Computed values

At the r2SCAN+rVV10 level, a neutral Ni vacancy (site 4 of 5) in PtPd2Ni5 (space group Pmm2) (32-atom cell) shows a largest single-site spin moment (m_max) of 0.976 μB.

At the r2SCAN+SOC level, the point defect V_Pt^× (site 2 of 4) in ZnPt9Sc2 (space group P4/mmm, No. 123) (24-atom simulation cell) shows a near-Fermi-level density of states (DOS, window half-width ≈ 0.4 eV) of 0.635 states/eV per atom.

At the HSEsol level, Co9Ir15Ru10Cu2 (space group P31m, No. 157) (middle dopant pair) shows a near-Fermi-level density of states (DOS, window half-width ≈ 0.4 eV) of 0.670 states/eV per atom, a DOS spin polarization near E_F of 6.30 %, a total spin magnetic moment of the cell of 19.3 μB and a largest single-site spin moment (m_max) of 2.254 μB.

At the r2SCAN+D3(BJ)-ATM level, the point defect N_O (site 3 of 4) in Ti2ZrCaO7 (space group C2, No. 5) (1-in-21 replacement) (remark: doubtful: it includes the strain energy of another functional's geometry) shows a substitution energy of 5.44 eV.

According to DFT-r2SCAN, an Ir2CaO6(10-11) slab (space group P-31m, No. 162) (9.9 Å slab) (remark: doubtful) has a largest single-site spin moment (m_max) of 0.873 μB.

At the r2SCAN+D3(BJ) level, SiSe2 (space group P-4m2, No. 115) shows a calculated energy gap of 1.28 eV. Experimentally, SiSe2 (phase not stated) has a band gap of 2.4 eV.

At the DFT-PBEsol level, Au2HgSiSTe2Se (space group Cm) shows an ω_max(Γ) of the simulation cell of 485.6 cm-1.

According to evGW0@r2SCAN, the point defect Cd_Zn^× in ordered Mg0.375Cd0.375Zn0.25O (space group C2/m, No. 12) (32-atom simulation cell) has a calculated largest eigenvalue gap in the neighborhood of the Fermi level of 2.688 eV and a calculated energy gap between occupied and unoccupied states of 2.688 eV.

According to v2-sregTM, the point defect Ge_C in AlZr3C2 MAX phase (6.25% Ge doping) has a near-Fermi-level density of states (DOS, window half-width ≈ 0.4 eV) of 0.305 states/eV per atom.

According to DFT-r2SCAN, In6PAs5 (space group Cm) has an average distance between In and its 4 nearest neighbours of 2.630 Å.

According to DFT-HSE06, Si substituting for Ge (site 2 of 3) in ScGe2 (space group C2/c) (1 in 32) has a near-Fermi-level density of states (DOS, window half-width ≈ 0.4 eV) of 0.321 states/eV per atom.

At the HSE06+D3 level, an atomically thin sheet of InLiI4O12 (space group P-1, No. 2) (layer count 1) shows a cleavage energy E_cl of 0.47 J m⁻².